Computed values

Calculations on trigonal Sm2O2Se (space group P-3m1) with a photovoltaic cell's simulation (drift-diffusion, with HSE06's gap and AMSET on r2SCAN's bands) yield a monochromatic cell efficiency η at 405 nm of 0.00 %.